With r²SCAN+rVV10, we obtain for β-B3Si an E_form of -0.04 eV atom⁻¹.
Calculations on the (101) facet of NbW4Mo5 [P4/mmm, no. 123] (9.3 Å slab) with r²SCAN yield an electronic density of states near the Fermi level (within about 0.2 eV) of 0.786 states/eV per atom.
Calculations on AlIn2Ga3PAs5 [R3, no. 146] with DFT-LDA yield an E_onset (α = 10 μm⁻¹) of 1.857 eV, a reflectivity at 589 nm of 38.50 %, a n(589 nm) of 4.186, an extinction coefficient κ (λ = 589 nm) of 0.578, a n(193 nm) of 1.070 and an extinction coefficient κ (λ = 193 nm) of 2.537.
With DFT-LDA, we obtain for a V_N^0 center in K3H2GeNO3 [P-1, no. 2] (supercell size: 40 atoms) (remark: doubtful: the moment doesn't fit the electron count, so bands are partly filled on this k-mesh) a total magnetization of the cell of 0.845 μB and a largest local magnetic moment (spin contribution) of 0.208 μB.
Calculations on the (100) facet of TaRh2Al [I4/mmm, no. 139] (4.0 Å slab) with r²SCAN yield a surface energy of 2.45 J m-2.
Calculations on a Li_Ti center in TiS3 [P21/m, no. 11] (site fraction 1/8) with r²SCAN+rVV10 yield an average bond length at the dopant site (8 nearest neighbors) of 2.700 angstrom and a relative change in volume per atom of 2.065 %.
Calculations on MgBi4O8 [P-1] with MACE-MPA-0 (machine-learned potential) yield an isotropic shear modulus μ (Hill approximation) of 34.81 GPa, a VRH-averaged elastic modulus E of 90.78 GPa and a Poisson's ratio (Voigt–Reuss–Hill average) of 0.304.
With HSE, we obtain for a Zn_Si center in CaRh2GaSi [I4mm, no. 107] (site fraction 1/5) an electronic density of states near the Fermi level (within about 0.4 eV) of 0.318 states/eV per atom.